* CdMnBi₂ in P4/nmm, no. 129: GGA-PBEsol (remark: not the ground state) heat of formation 0.28 eV per atom
* NbTi3Si4 in Pmmm: SCAN (remark: doubtful: it includes the strain energy of another functional's geometry) heat of formation -0.48 eV per atom
* PdNi₇Ge₇Si in Pm, no. 6: SevenNet-l3i5 (machine-learned potential) heat of formation -0.35 eV per atom
* PdPtAsI in P3m1: GGA-PBE heat of formation -0.08 eV per atom
* W₂MoSi₆ in C2/m, no. 12: LDA (remark: doubtful: it includes the strain energy of another functional's geometry) heat of formation -0.48 eV per atom
* Nb₃Ru₂CoGe₃ in Ima2, no. 46: GGA-PBE heat of formation -0.40 eV per atom
* CoZr₃Ni₂Si₃ in P3m1, no. 156: GGA-PBE heat of formation -0.46 eV per atom
* SrPbHf₂O₆ in P4/mmm, no. 123: WC (remark: doubtful: it includes the strain energy of another functional's geometry) heat of formation -2.95 eV per atom
* ZrSi₃O₈ in P4̄m2, no. 115: r²SCAN heat of formation -3.11 eV per atom
* aluminium arsenate in I4̄, no. 82: r²SCAN (remark: doubtful: it includes the strain energy of another functional's geometry) heat of formation -2.10 eV per atom [lab value: AlAsO4 (P3121): formation enthalpy = -1431.1 kJ/mol (298.15 K)]
* Mg4H7F in Amm2: rSCAN (remark: doubtful: it includes the strain energy of another functional's geometry) heat of formation -0.72 eV per atom
* Nb₃V₃Sn₂ in R32, no. 155: WC heat of formation -0.11 eV per atom